[DFT-r2SCAN] Y₂GaSe in No. 63, neutral vacant Ga site (VGa): change of the net moment by a vacancy = 0.00 μB
[DFT-r2SCAN] MgZn2Se3 in Cc, neutral Zn vacancy: change of the net moment by a vacancy = 1.93 μB
[DFT-r2SCAN] half-Heusler ScPdSb in No. 216, neutral vacant Pd site (VPd): change of the net moment by a vacancy = 0.00 μB
[HSE06+D3] enargite-type Cu₃SbS₄, neutral vacant S site (VS): change of the net moment by a vacancy = 0.00 μB
[DFT-r2SCAN] La2OSeF2 in R-3m, neutral La vacancy: change of the net moment by a vacancy = 1.86 μB
[DFT-r2SCAN] Sr₆YGa(BO₃)₆ in No. 148, neutral vacant O site (VO): change of the net moment by a vacancy = 0.00 μB
[DFT-r2SCAN] Sr2GdRuO6 in P21/c, neutral O vacancy: change of the net moment by a vacancy = 1.1 μB
[DFT-r2SCAN] HfRh2Sn2 in I4/mmm, neutral Hf vacancy: change of the net moment by a vacancy = 0.00 μB
[DFT-PBEsol] ScPdGa in Pnma, neutral Ga vacancy: change of the net moment by a vacancy = 0.00 μB
[r2SCAN+rVV10] Sb₂AsS₂ in No. 12, neutral vacant S site (VS): change of the net moment by a vacancy = 0.00 μB
[DFT-r2SCAN] LuNbC2 in R-3m, neutral C vacancy: change of the net moment by a vacancy = 0.00 μB
[DFT-r2SCAN] Th₂Fe₂Ge₂N in No. 12, neutral vacant N site (VN): change of the net moment by a vacancy = 0.05 μB
[DFT-HSE06] Cu₂ZnGeTe₂S₂ in No. 5, neutral vacant Te site (VTe): change of the net moment by a vacancy = 0.00 μB
[r2SCAN+rVV10] Ga₂SeS in No. 160, neutral vacant Ga site (VGa): change of the net moment by a vacancy = 0.52 μB
[DFT-r2SCAN] CuAl₃As₂Se₂ in No. 115, neutral vacant Se site (VSe): change of the net moment by a vacancy = 0.00 μB
[DFT-r2SCAN] LaPtCuSn2 in P21/m, neutral Cu vacancy: change of the net moment by a vacancy = 0.00 μB
[DFT-r2SCAN] Zr₄CN₃ in No. 12, neutral vacant N site (VN): change of the net moment by a vacancy = 0.00 μB
[DFT-r2SCAN] Be₂PN₃ in No. 36, neutral vacant N site (VN): change of the net moment by a vacancy = 1 μB
[DFT-r2SCAN] CaPtGe₂ in No. 71, neutral vacant Ca site (VCa): change of the net moment by a vacancy = 0.00 μB
[r2SCAN+rVV10] MgHg₃S₄ in No. 215, neutral vacant S site (VS): change of the net moment by a vacancy = 0.00 μB
[DFT-r2SCAN] Zr₃TlS in No. 63, neutral vacant S site (VS): change of the net moment by a vacancy = 0.00 μB
[DFT-HSE06] La₂W₃O₁₂ in No. 15, neutral vacant O site (VO): change of the net moment by a vacancy = 0.00 μB
[DFT-r2SCAN] Ca₂Ag₂Al in No. 71, neutral vacant Ca site (VCa): change of the net moment by a vacancy = 0.00 μB
[DFT-r2SCAN] Sr₄Hf₃TiO₁₂ in No. 2, neutral vacant Hf site (VHf): change of the net moment by a vacancy = 0.00 μB